DFT results

When an ordered monolayer of the phosphonic acid C11H25O4P (R-PO(OH)2 → RPO3H* + H*, R = 11-hydroxyundecyl, H* on a surface anion) on bare rutile SnO₂(110) (2.33 × 10¹⁴ molecules/cm², 1 per cell) is calculated with optB88-vdW on rev-vdW-DF2 geometries (remark: this kind of calculation missed its lab check; sensitive to the slab's thickness; such changes were mostly too negative; protons moved, so the layer isn't quite the equation's product), the coating-induced vacuum level shift without band bending is -1.24 eV.
We ran optB88-vdW on rev-vdW-DF2 geometries on an ordered monolayer of the amine C6H7N (R-NH2 → RNH2*, R = phenyl) on bare ZrN(100) (4.77 molecules per nm², 2 per cell) (remark: this kind of calculation missed its lab check; such changes were mostly too negative; noisy by about 0.05 eV; its size may be too small, as electrons may leak into the layer) and found that its ΔΦ is -0.79 eV.
We ran rev-vdW-DF2 on an ordered monolayer of the alcohol C8H18O (R-OH → RO* + ½ H2, R = octyl) on pristine (100) facet of Cu (4.51 × 10¹⁴ molecules/cm², 2 per cell) (remark: this kind of calculation missed its lab check; such changes were mostly too negative) and found that its ΔΦ is -1.53 eV.
When an ordered monolayer of the thiol C7H8S (R-SH → RS* + ½ H2, R = benzyl) on adsorbate-free RuAl(110) (3.99 × 10¹⁴ molecules/cm², 2 per cell) is calculated with rev-vdW-DF2 (remark: this kind of calculation missed its lab check; r2SCAN+rVV10's magnetism here may be an artefact; such changes were mostly too negative), the ΔΦ is -1.10 eV.
When an ordered monolayer of the thiol C6H6S (R-SH → RS* + ½ H2, R = phenyl) on bare Ir(111) (3.93 molecules per nm², 2 per cell) is calculated with optB88-vdW on rev-vdW-DF2 geometries (remark: this kind of calculation missed its lab check; such changes were mostly too negative; noisy by about 0.05 eV), the ΔΦ is -1.84 eV.
When an ordered monolayer of the carboxylic acid C13H10O2 (R-COOH → RCOO* + H*, R = biphenyl-4-yl, H* on a surface anion) on adsorbate-free GaN(101̄0) (2.43 × 10¹⁴ molecules/cm², 2 per cell) is calculated with optB88-vdW on rev-vdW-DF2 geometries (remark: this kind of calculation missed its lab check; such changes were mostly too negative), the coating-induced vacuum level shift without band bending is -1.22 eV.
When an ordered monolayer of the alkene C13H24 (Si-H* + R-CH=CH2 → Si-CH2CH2R*, R = undec-10-enyl) on Si(111) with a full monolayer of atomic H in atop positions (3.91 × 10¹⁴ molecules/cm², 2 per cell) is calculated with rev-vdW-DF2 (remark: this kind of calculation missed its lab check; such changes were mostly too negative), the coating-induced vacuum level shift without band bending is -0.50 eV.
We ran BEEF-vdW on rev-vdW-DF2 geometries on an ordered monolayer of the carboxylic acid C19H38O2 (R-COOH → RCOO* + H*, R = octadecyl, H* on a surface anion) on bare RuO2(110) (3.4 molecules per nm², 2 per cell) (remark: this kind of calculation missed its lab check; r2SCAN+rVV10's magnetism here may be an artefact; such changes were mostly too negative; without spin, though the layer may be magnetic) and found that its ΔΦ is -0.74 eV.
We ran optB88-vdW on rev-vdW-DF2 geometries on an ordered monolayer of the amine C18H39N (R-NH2 → RNH2*, R = octadecyl) on pristine (111) facet of Au (3.92 × 10¹⁴ molecules/cm², 2 per cell) (remark: this kind of calculation missed its lab check; such changes were mostly too negative; noisy by about 0.05 eV; without the herringbone reconstruction; not every molecule is bonded to the surface) and found that its ΔΦ is -2.07 eV.
When an ordered monolayer of the thiol C12H23F3S (R-SH → RS* + ½ H2, R = 12,12,12-trifluorododecyl) on adsorbate-free TiN(100) (4.48 × 10¹⁴ molecules/cm², 2 per cell) is calculated with r2SCAN+rVV10 on rev-vdW-DF2 geometries (remark: this kind of calculation missed its lab check; such changes were mostly too negative), the ΔΦ is 2.98 eV.
We ran r2SCAN+rVV10 on rev-vdW-DF2 geometries on an ordered monolayer of the thiol C7H8S (R-SH → RS* + ½ H2, R = benzyl) on adsorbate-free NiAl(110) (4.33 × 10¹⁴ molecules/cm², 2 per cell) (remark: this kind of calculation missed its lab check; such changes were mostly too negative) and found that its ΔΦ is -1.50 eV.
When an ordered monolayer of the thiol C11H24OS (R-SH → RS* + H*, R = 11-hydroxyundecyl, H* on a surface anion) on bare monoclinic ZrO2(-111) (2.25 molecules per nm², 1 per cell) is calculated with optB88-vdW on rev-vdW-DF2 geometries (remark: this kind of calculation missed its lab check; such changes were mostly too negative), the coating-induced vacuum level shift without band bending is -1.25 eV.
We ran r2SCAN+rVV10 on rev-vdW-DF2 geometries on an ordered monolayer of the silanetriol C7H10O3Si (O-H* + R-Si(OH)3 → O-Si(OH)2R* + H2O, R = benzyl) on β-Si3N4(0001) with 6.0 OH and 6.0 NH per nm² (2 molecules per nm², 1 per cell) (remark: this kind of calculation missed its lab check; such changes were mostly too negative; the silanes aren't cross-linked) and found that its coating-induced vacuum level shift without band bending is -0.79 eV.
We ran rev-vdW-DF2 on an ordered monolayer of the thiol C12H26S (R-SH → RS* + H*, R = dodecyl, H* on a surface anion) on bare tetragonal SrTiO3(001), SrO-ended (4.95 molecules per nm², 3 per cell) (remark: this kind of calculation missed its lab check; such changes were mostly too negative; protons moved, so the layer isn't quite the equation's product) and found that its coating-induced vacuum level shift without band bending is 1.92 eV.
When an ordered monolayer of the alkene C13H26O (Ge-H* + R-CH=CH2 → Ge-CH2CH2R*, R = 11-hydroxyundecyl) on Ge(100)-(2×1), with one H on each dimer atom (3.13 molecules per nm², 1 per cell) is calculated with optB88-vdW on rev-vdW-DF2 geometries (remark: this kind of calculation missed its lab check; such changes were mostly too negative), the coating-induced vacuum level shift without band bending is -0.25 eV.